Calculated properties

MS-B86bl predicts that TiVPtS6 (Cm) has a max. atomic spin moment ms of 1.182 μB. HSE06+D3(BJ) predicts that NdHI2 (R3m) (on the lattice of LaHI2) has a max. atomic spin moment ms of 2.848 μB. DFT-r2SCAN predicts that NaCrHfTe4 (Cm) (spins alternating (110) planes) has a max. atomic spin moment ms of 3.260 μB and an energy difference ΔE relative to the ferromagnetically initialised solution of 25.04 meV per Cr atom. HSE12 predicts that CoPtPd2 (I-4m2) (on the lattice of CoPtNi2) has a max. atomic spin moment ms of 2.428 μB. DFT-r2SCAN gives gadolinium tantalate (P2/c) a max. atomic spin moment ms of 6.751 μB. DFT-r2SCAN gives Co7Sn (Fm-3m) a max. atomic spin moment ms of 1.873 μB, a Hill-averaged Poisson ratio of 0.319, a longitudinal acoustic velocity (polycrystalline average) of 5.441 km s⁻¹, a transverse elastic wave velocity in the polycrystal of 2.808 km s⁻¹ and an elastic Debye temperature θD of 407.9 K. DFT-HSE06 predicts that BaFeNiP2O8 (R3) has a max. atomic spin moment ms of 3.681 μB. DFT-HSE06 gives manganese selenide (P6_3/mmc) (spins up-down-up-down) a max. atomic spin moment ms of 4.269 μB. DFT-HSE06 predicts that Fr2CuCl5 (P4/mmm) (+0.75% biaxial strain in the (001) plane) (remark: doubtful: the k-mesh, or the interpolation on it, may be too coarse) has a max. atomic spin moment ms of 0.660 μB. DFT-r2SCAN gives CdNiO2 (Pmmm) a max. atomic spin moment ms of 1.640 μB. DFT-PBEsol gives Nb2VMn3 (P6_3/mmc) (spins parallel) (remark: doubtful) a max. atomic spin moment ms of 0.364 μB. DFT-PBEsol predicts that Ni4SnSiO8 (F-43m) (spins up-up-down-down) has a max. atomic spin moment ms of 1.524 μB and a ΔE with respect to the FM-start solution of 12.40 meV per Ni atom. LDA+U+SOC predicts that SrEuAu4Sn4 (P4mm) has a max. atomic spin moment ms of 6.718 μB and a largest absolute orbital contribution to an atom's magnetic moment of 0.022 μB. DFT-PBEsol predicts that CsVAs2O7 (C2) (+4.5% biaxial strain in the (010) plane) has a max. atomic spin moment ms of 1.382 μB, a strain energy of 12.01 meV atom⁻¹ and an avg. in-plane stress (+ = tension) of 2.320 GPa. DFT-HSE06 predicts that NpCuSbO (P4/nmm) (+5.4% shear strain between [110] and [001]) has a max. atomic spin moment ms of 3.380 μB. r2SCAN+rVV10 predicts that Fe3As2O8 (P-1) (+1% biaxial strain in the (001) plane) has a max. atomic spin moment ms of 3.498 μB. sX-LDA gives HfTiF6 (Fm-3m) a max. atomic spin moment ms of 1.702 μB. DFT-r2SCAN gives CsRb2RhO4 (I-4m2) a max. atomic spin moment ms of 0.932 μB. BLYP+SOC gives Sc5Co4In (P4/mmm) a max. atomic spin moment ms of 0.550 μB and a largest absolute orbital contribution to an atom's magnetic moment of 0.025 μB. B1WC predicts that CrMn2I6 (C2/m) has a max. atomic spin moment ms of 4.493 μB. rVV10 gives C4H12CuN2O4 (P2_1/c) (at 1 GPa) a max. atomic spin moment ms of 0.583 μB. DFT-HSE06 gives Sr2CaRuO6 (I4/m) (-0.8% biaxial strain in the (001) plane) a max. atomic spin moment ms of 1.183 μB, a strain energy of 1.239 meV atom⁻¹ and an avg. in-plane stress (+ = tension) of -1.851 GPa. DFT-HSE06 predicts that chromium sulfide chloride (Pmmn) (-0.5% biaxial strain in the (001) plane) has a max. atomic spin moment ms of 2.824 μB. DFT-r2SCAN gives samarium oxyfluoride (R-3m) a max. atomic spin moment ms of 4.836 μB. DFT (LDA) gives a nanosheet of ferric chloride (remark: not the ground state) a max. atomic spin moment ms of 3.730 μB. DFT-r2SCAN predicts that Rb2FeSe2O6 (R-3m) (on the lattice of K2FeSe2O6) has a max. atomic spin moment ms of 3.579 μB. r2SCAN+rVV10 predicts that iron antimonate (I4_1md) has a max. atomic spin moment ms of 4.020 μB. DFT-HSE06 predicts that FeAgO4 (I-4) (+1.6% biaxial strain in the (100) plane) has a max. atomic spin moment ms of 1.454 μB. DFT-r2SCAN gives FeZn6 (Fm-3m) (+3% biaxial strain in the (111) plane, other dimensions held) (remark: doubtful) a max. atomic spin moment ms of 2.395 μB. DFT (LDA) gives CrGeO3 (Pmma) (spins alternating (100) planes) a max. atomic spin moment ms of 3.010 μB and an energy difference ΔE relative to the ferromagnetically initialised solution of -39.05 meV per Cr atom. DFT-r2SCAN gives BaPbUCoO6 (P4/nmm) a max. atomic spin moment ms of 2.506 μB and a total energy with respect to the F-43m-ordered phase of 21.02 meV atom⁻¹. DFT-HSE06 gives PbVF6 (R-3) a max. atomic spin moment ms of 0.966 μB.